- CsSc3Te4 (space group P-3m1): r2SCAN+rVV10 surface energy γ of the lowest-energy face in its most stable termination 0.44 J/m², work function Φ for the most stable facet and termination 1.89 eV
- TiNb2S9 (space group P21/m): DFT-HSE06 calculated band gap 1.0 eV
- BaPdTe2 (space group Cmcm): DFT-r2SCAN volumetric mass density 6.01 g cm⁻³, decomposition energy ΔEd (compound minus competing phases) 107 meV per atom, cohesive energy per atom 3.81 eV atom⁻¹
- LaOF (lanthanum oxide fluoride) (space group Pnma): DFT-r2SCAN modulus of rigidity (G) 45 GPa, Young modulus 119 GPa
- Mg2Ni3Pt (space group P63/mmc): DFT-r2SCAN volume per atom 14 Å³/atom
- Mg2RhCu3 (space group R-3m): DFT-r2SCAN modulus of rigidity (G) 48 GPa, Young modulus 127 GPa
- Si2As2H7 (space group P-1): DD-RSH-CAM with spin-orbit coupling calculated band gap 5.0 eV
- Ba2DyTaO6 (space group I4/m), neutral O vacancy, O-rich: DFT-r2SCAN E_form 6.9 eV
- KGe3As3 (space group C2/m): DFT-HSE06 calculated minimum vertical gap between the valence and conduction bands 1.49 eV
- LiCu4Cd10Ga5S20 (space group I-4), substitutional In on the Cd site: r2SCAN, against HSE06's band edges dopant donor ionisation energy from the conduction-band edge 0.12 eV, min(ET − EV, EC − ET) for the deepest defect level 0.12 eV
- SrSn2As2 (space group R-3m): rev-vdW-DF2 net magnetic moment μ 0.0 μ_B/atom
- Ni5CuGe2 (space group I4/mmm): DFT-r2SCAN volumetric mass density 9.31 g cm⁻³, decomposition energy ΔEd (compound minus competing phases) 21 meV per atom, cohesive energy per atom 4.56 eV atom⁻¹, DOS at the Fermi level 0.43 per eV per atom
- Sc5AsS6 (space group P-1), (2-21)-oriented surface: DFT-r2SCAN E_surf 0.6 J/m²
- SrLaPTe (space group R3m), (11-20) surface: RPBE (remark: relaxed again to a volume 10% larger than its try's) ΔE_CO* (RPBE) -0.57 eV, ΔE_H2O* (RPBE) -0.83 eV, E_ads(CO) − E_ads(H2O) (RPBE) 0.25 eV
- La3NiBi (space group Pnma), (101)-oriented surface: DFT-r2SCAN WF 2.8 eV
- Co4(TeO6)(TeO3)2 (space group P-1): r2SCAN+U+rVV10 compression modulus 62 GPa
- Bi23MoAs8Te24 (space group Cm), (001)-oriented surface: r2SCAN+rVV10 E_surf 0.3 J/m²
- NaLi2Ga4SbTe6 (space group P1): DFT-HSE06 calculated band gap 1.9 eV
- Mg10Cd4SnTe16 (space group Pma2): r2SCAN+rVV10 modulus of rigidity (G) 13 GPa, Young modulus 34 GPa
- Nb2FeB2 (space group P4/mbm): DFT-r2SCAN compression modulus 247 GPa
- SrLa15Ni8O32 (space group P1): r2SCAN+U (remark: the magnetic order is undecided) net magnetic moment μ 0.1 μ_B/atom
- YHf2B6 (space group P6/mmm): DFT-r2SCAN volume per atom 11 Å³/atom
- CdZnP4 (space group P41), neutral Cd vacancy, Cd-rich: r2SCAN+rVV10 E_form 3.0 eV
- HgZn2Be3Te6 (space group Pmc21): DFT-r2SCAN volume per atom 26 Å³/atom
- TiTaP2 (space group R-3m), (0001)-oriented surface: DFT-r2SCAN WF 5.2 eV
- Li2MgSnSe4 (space group Pmn21), (110)-oriented surface: r2SCAN+rVV10 E_surf 0.4 J/m²
- Na2BaPb2TeSe3 (space group R3m): r2SCAN+rVV10 net magnetic moment μ 0.0 μ_B/atom
- Nb6O (space group Fddd): DFT-r2SCAN net magnetic moment μ 0.0 μ_B/atom
- SrBiAlTiO6 (space group R3): DFT-HSE06 calculated band gap 4.5 eV
- Bi2Cd3OF10 (space group P1): DFT-HSE06 calculated band gap 5.4 eV
- RbLaF4 (space group R-3m): r2SCAN+U volumetric mass density 4.36 g cm⁻³, decomposition energy ΔEd (compound minus competing phases) 36 meV per atom
- KVO2 (space group C2/m): r2SCAN+U volume per atom 12 Å³/atom